{"compound": "normal As–As bond in the vicinity of the In0.5Ga0.5As(001)/Al2O3 interface (In0.5Ga0.5As with As termination)", "system": "1.2 Å into the In0.5Ga0.5As from interface 1, the upper As-terminated (001) face of In0.5Ga0.5As against Al2O3, total charge 0, reaction: among the atoms of As-As + NH3, a step that breaks As-Al, O-Al and N-H and forms As-H", "method": "HISS", "remark": "one path at one site in one model; a more direct path may be much lower; the reactants have a lower arrangement; not checked against measurements", "barrier for the forward reaction [eV]": 1.29}
{"compound": "near-interface V_O, monoclinic HfO2(001) on amorphous SiO2", "system": "0.5 Å into the monoclinic HfO2 from interface 2, total charge +2, reaction: H in the O vacancy + H on a nearby anion → the vacancy + H2", "method": "r2SCAN", "remark": "one path at one site in one model; an end point may not be fully relaxed; more than one step, with one saddle converged; the path dips below its start; not checked against measurements", "barrier for the forward reaction [eV]": 0.36}
{"compound": "a C dangling bond (backed by three Si, a C adatom over a second-layer C) near the interface of SiO2 on the polar faces of 4H-SiC", "system": "0.5 Å into the amorphous SiO2 from interface 1, the Si face, (0001), of 4H-SiC against SiO2, total charge +1, reaction: among the atoms of C-H + H on an anion, a step that breaks C-H and C-H and forms C-C, Si-C and H-H", "method": "r2SCAN", "remark": "one path at one site in one model; a more direct path may be much lower; more than one step, with one saddle converged; the same calculation in HSE06 missed its lab check", "barrier for the forward reaction [eV]": 2.95, "reverse reaction barrier [eV]": 0.94}
{"compound": "vacant O site near the junction of SiO2 with the (001) surface of Si", "system": "5.9 Å into the amorphous SiO2 from interface 1, total charge 0, reaction: Si-Si + a free H atom → Si• + H-Si, or a bridge of H", "method": "r2SCAN", "remark": "one path at one site in one model; the climb out of an intermediate well exceeds this barrier; more than one step, with one saddle converged; not checked against measurements", "barrier for the forward reaction [eV]": 0.17}